Calculated properties

4H-silicon carbide (P6$_3$mc, hexagonal), Ni$_\text{i}$ defect, 4H polytype, charge +2, spin 1, about C3v symmetry, nucleus: Ni with 6 C at 2.08 to 2.26 Å and 6 Si at 2.15 to 2.56 Å, part of the defect and with the most spin; r²SCAN on HSE06 geometries (remark: not checked against measurements); nuclear quadrupole coupling constant e²qQ/h of ⁶¹Ni 0.25 MHz
bixbyite indium oxide, Ni$_\text{In}$ defect, charge 0, spin 1/2, on the In site with 6 O at a mean 2.18 Å, about Ci symmetry, nucleus: Ni with 6 O at 1.96 to 2.18 Å, part of the defect and with the most spin; PBEsol on HSE06 geometries (remark: not checked against measurements); nuclear quadrupole coupling constant e²qQ/h of ⁶¹Ni -32.6 MHz
baddeleyite-type hafnium oxide, Ni$_\text{Hf}$ defect, charge 0, spin 1, about C1 symmetry, nucleus: Ni with 6 O at 1.86 to 2.18 Å, part of the defect and with the most spin; r²SCAN on HSE06 geometries (remark: not checked against measurements; the ground state is unsure); nuclear quadrupole coupling constant e²qQ/h of ⁶¹Ni -27.7 MHz
hexagonal gallium nitride, Ni$_\text{Ga}$ defect, charge -1, spin 1, about C1 symmetry, nucleus: Ni with 4 N at 2.01 to 2.03 Å, part of the defect and with the most spin; PBEsol on HSE06 geometries (remark: not checked against measurements); nuclear quadrupole coupling constant e²qQ/h of ⁶¹Ni -40.9 MHz
diamond cubic Si (Fd-3m), Al on Si's site next to interstitial Ni, charge 0, spin 1/2, about Cs symmetry, nucleus: Ni with 5 Si at 2.31 to 2.38 Å and 1 Al at 2.36 Å, part of the defect and with the most spin; r²SCAN on HSE06 geometries (remark: not checked against measurements; rough, as it's sensitive to the k-mesh); nuclear quadrupole coupling constant e²qQ/h of ⁶¹Ni -6.29 MHz
zincite (zinc oxide), Ni$_\text{Zn}$ defect, charge +1, spin 3/2, about C3v symmetry, nucleus: Ni with 4 O at 1.86 to 1.87 Å, part of the defect and with the most spin; HSE06 (remark: not checked against measurements); nuclear quadrupole coupling constant e²qQ/h of ⁶¹Ni -2.39 MHz; quadrupolar asymmetry parameter η$_Q$ 0.00